With r²SCAN, we obtain for ZrFeCo4 (F-43m) a net magnetic moment μ of 1.44 Bohr magnetons per atom.

With r²SCAN, we obtain for AgGaCr4S8 (F-43m) a net magnetic moment μ of 0.00 Bohr magnetons per atom.